[r2SCAN] RaAmF5 in C2/c, No. 15: atomic volume = 17 Å³/atom